Computed values

Task: estimate the DFT-PBEsol result for Zn3Ga2 (#166).
Answer: density 6.792 g/cm³, average distance from each atom to its closest neighbor 2.615 Å, a-axis lattice constant 4.171 Å, lattice parameter c 16.33 Å and mean Zn-site bond distance (CN = 14) 2.968 Å

Task: estimate the DFT-PBEsol result for α-Cr.
Answer: density 7.763 g/cm³, average distance from each atom to its closest neighbor 2.436 Å, a-axis lattice constant 2.812 Å and mean Cr-site bond distance (CN = 8) 2.436 Å
Experiment gives it a density of 7200 kg/m³ (at STP) and a = 2.88 Å (bulk).

Task: estimate the DFT-PBEsol result for LuAuSn (#186).
Answer: density 12.31 g/cm³, average distance from each atom to its closest neighbor 2.813 Å, a-axis lattice constant 4.597 Å, lattice parameter c 7.232 Å and mean Lu-site bond distance (CN = 14) 3.287 Å

Q: What does DFT-PBEsol give for TiNi2Al (Fm-3m)?
A: The density is 6.455 g/cm³, the average distance from each atom to its closest neighbor is 2.523 Å, the a-axis lattice constant is 5.826 Å and the mean Al-site bond distance (CN = 8) is 2.523 Å.
As measured, it has a density of 6.38 g/cm³ (DO3) and a = 5.865 Å (L2_1).

Q: What does DFT-PBEsol give for hexagonal Li3Sb (#194)?
A: The density is 3.071 g/cm³, the average distance from each atom to its closest neighbor is 2.681 Å, the a-axis lattice constant is 4.643 Å, the lattice parameter c is 8.258 Å and the mean Sb-site bond distance (CN = 11) is 2.873 Å.
Measurements on it find a density of 2.98 g/cm³ (α, X-ray density) and a = 4.71 Å (Na3As type, high-temperature phase).

Q: What does DFT-PBEsol give for Ta2W3 (#166)?
A: The density is 18.55 g/cm³, the average distance from each atom to its closest neighbor is 2.740 Å, the a-axis lattice constant is 4.508 Å, the lattice parameter c is 13.94 Å and the mean W-site bond distance (CN = 8) is 2.759 Å.

Task: estimate the DFT-PBEsol result for LiMgN (F-43m).
Answer: density 2.456 g/cm³, average distance from each atom to its closest neighbor 2.150 Å, a-axis lattice constant 4.965 Å and mean N-site bond distance (CN = 8) 2.150 Å
Experiment gives LiMgN (F-43m) a = 4.97 Å (filled zincblende). Experiment gives LiMgN (antifluorite type) a density of 2.41 g/cm³.

Task: estimate the DFT-r2SCAN result for HfP2 (#191).
Answer: density 8.372 g/cm³, average distance from each atom to its closest neighbor 2.531 Å, a-axis lattice constant 4.083 Å, lattice parameter c 3.303 Å and mean P-site bond distance (CN = 3) 2.357 Å
When HfP2 (Pnma) is measured, the density is 8.165 g/cm³ (X-ray).

Q: What does DFT-PBEsol give for ordered Mo0.75W0.25 (#225)?
A: The density is 12.68 g/cm³, the average distance from each atom to its closest neighbor is 2.717 Å, the a-axis lattice constant is 6.274 Å, the average bond length from Mo to its 8 closest atoms is 2.717 Å and the average bond length from W to its 8 closest atoms is 2.717 Å.

Task: estimate the DFT-PBEsol result for WRu2In (#225).
Answer: density 13.60 g/cm³, average distance from each atom to its closest neighbor 2.708 Å, a-axis lattice constant 6.254 Å and mean In-site bond distance (CN = 8) 2.708 Å

Q: What does DFT-PBEsol give for CaGe2 (#139)?
A: The density is 4.381 g/cm³, the average distance from each atom to its closest neighbor is 2.548 Å, the a-axis lattice constant is 4.157 Å, the lattice parameter c is 8.130 Å and the mean radius of the first coordination shell around the germanium site is 2.386 Å.

Task: estimate the DFT-PBEsol result for ordered K0.75Li0.25 (#225).
Answer: density 0.925 g/cm³

Q: What does DFT-r2SCAN give for Y2B (#166)?
A: The density is 3.919 g/cm³, the average distance from each atom to its closest neighbor is 2.594 Å, the a-axis lattice constant is 3.821 Å, the lattice parameter c is 18.97 Å and the mean B-site bond distance (CN = 6) is 2.594 Å.

Q: What does DFT-PBEsol give for ordered NbFeSb0.5As0.5 (#115)?
A: The density is 8.558 g/cm³, the average distance from each atom to its closest neighbor is 2.488 Å, the average bond length from Sb to its 4 closest atoms is 2.525 Å and the average bond length from As to its 4 closest atoms is 2.470 Å.

Task: estimate the DFT-PBEsol result for Al2GaN3 (#164).
Answer: density 5.302 g/cm³, average distance from each atom to its closest neighbor 2.042 Å, a-axis lattice constant 2.902 Å, lattice parameter c 7.114 Å and mean Al-site bond distance (CN = 6) 2.035 Å

Task: estimate the DFT-r2SCAN result for ZrNbC (#160).
Answer: density 6.954 g/cm³, average distance from each atom to its closest neighbor 2.221 Å, a-axis lattice constant 3.240 Å, lattice parameter c 15.45 Å and mean Zr-site bond distance (CN = 3) 2.301 Å

Task: estimate the DFT-PBEsol result for B2 MgSc (#221).
Answer: density 2.543 g/cm³, average distance from each atom to its closest neighbor 3.085 Å, a-axis lattice constant 3.563 Å and mean Sc-site bond distance (CN = 8) 3.085 Å
In the lab, it shows a = 3.594 Å (CsCl type, in two-phase alloy with 31.7 at.% Sc).

Task: estimate the DFT-PBEsol result for ZnHgTe2 (P-4m2).
Answer: density 6.939 g/cm³, average distance from each atom to its closest neighbor 2.688 Å, average bond length from Zn to its 4 closest atoms 2.649 Å and average bond length from Hg to its 4 closest atoms 2.808 Å

Task: estimate the DFT-PBEsol result for 3C-GaP (under biaxial strain of +0.8% in the (001) plane).
Answer: density 4.129 g/cm³, average distance from each atom to its closest neighbor 2.361 Å, shortest Ga–X distance (X in the first shell) 2.361 Å, longest Ga–X distance (X = first-shell neighbor) 2.361 Å and lattice strain Δd/d_0 of the (001) planes -0.721 %
Experimentally, unstrained GaP (cubic, F-43m) has a density of 4.138 g/cm³ (300 K).

Task: estimate the DFT-PBEsol result for Al4AsBi3 (P-4m2).
Answer: density 5.700 g/cm³, average distance from each atom to its closest neighbor 2.656 Å, a-axis lattice constant 4.373 Å, lattice parameter c 12.34 Å and mean Bi-site bond distance (CN = 4) 2.722 Å

Task: estimate the DFT-PBEsol result for L12 PtCu3.
Answer: density 12.96 g/cm³, average distance from each atom to its closest neighbor 2.595 Å, a-axis lattice constant 3.670 Å and mean Pt-site bond distance (CN = 12) 2.595 Å
In experiments on it, a = 3.68 Å (cP4).

Task: estimate the DFT-PBEsol result for ZrVWC2 (#160).
Answer: density 9.701 g/cm³, average distance from each atom to its closest neighbor 2.122 Å, a-axis lattice constant 3.092 Å, lattice parameter c 21.70 Å and mean Zr-site bond distance (CN = 3) 2.222 Å

Q: What does DFT-PBEsol give for Si2As2O (#36)?
A: The density is 3.734 g/cm³, the average distance from each atom to its closest neighbor is 1.944 Å, the a-axis lattice constant is 10.40 Å, the b-axis length is 6.312 Å, the lattice parameter c is 6.017 Å and the mean As-site bond distance (CN = 3) is 2.373 Å.

Q: What does DFT-r2SCAN give for Pd2AuAgSn (#156)?
A: The density is 11.19 g/cm³, the average distance from each atom to its closest neighbor is 2.693 Å, the a-axis lattice constant is 4.434 Å, the lattice parameter c is 5.545 Å and the mean Ag-site bond distance (CN = 8) is 2.868 Å.

Q: What does DFT-PBEsol give for AlZrC2 (R-3m)?
A: The density is 5.224 g/cm³, the average distance from each atom to its closest neighbor is 2.230 Å, the a-axis lattice constant is 3.245 Å, the lattice parameter c is 14.87 Å and the mean Zr-site bond distance (CN = 6) is 2.282 Å.

Q: What does DFT-PBEsol give for TaSi2C3 (I-4m2)?
A: The density is 6.533 g/cm³, the average distance from each atom to its closest neighbor is 1.932 Å, the a-axis lattice constant is 3.165 Å, the lattice parameter c is 13.86 Å and the mean Ta-site bond distance (CN = 4) is 2.067 Å.

Q: What does DFT-PBEsol give for Ga4Sb3N (#215)?
A: The density is 5.863 g/cm³, the average distance from each atom to its closest neighbor is 2.278 Å, the a-axis lattice constant is 5.712 Å, the average bond length from Sb to its 4 closest atoms is 2.640 Å and the average bond length from N to its 4 closest atoms is 2.062 Å.

Q: What does DFT-PBEsol give for fluorite-type AuGa2 (uniaxially strained by +3% along [001])?
A: The density is 9.868 g/cm³, the average distance from each atom to its closest neighbor is 2.640 Å, the shortest Ga–X distance (X in the first shell) is 2.640 Å, the longest Ga–X distance (X = first-shell neighbor) is 2.640 Å and the mean transverse normal strain is -1.233 %.

Task: estimate the DFT-PBEsol result for CsNa3I4 (Pm-3m).
Answer: density 3.584 g/cm³, average distance from each atom to its closest neighbor 3.451 Å, a-axis lattice constant 6.901 Å, average bond length from Na to its 6 closest atoms 3.451 Å and average bond length from Cs to its 6 closest atoms 3.451 Å

Q: What does DFT-PBEsol give for HgZn2SSe2 (#119)?
A: The density is 6.198 g/cm³, the average distance from each atom to its closest neighbor is 2.433 Å, the a-axis lattice constant is 4.014 Å, the lattice parameter c is 17.34 Å and the mean Hg-site bond distance (CN = 4) is 2.632 Å.

Q: What does DFT-PBEsol give for Cu (#225)?
A: The density is 9.337 g/cm³, the average distance from each atom to its closest neighbor is 2.519 Å, the a-axis lattice constant is 3.562 Å and the mean Cu-site bond distance (CN = 12) is 2.519 Å.
Experiment gives it a density of 8.94 g/cm³ (fcc) and a = 3.615 Å (fcc, precise measurement).

Q: What does DFT-PBEsol give for CaPbS2 (#123)?
A: The density is 5.338 g/cm³, the average distance from each atom to its closest neighbor is 2.891 Å, the average bond length from Ca to its 6 closest atoms is 2.893 Å and the average bond length from Pb to its 6 closest atoms is 2.893 Å.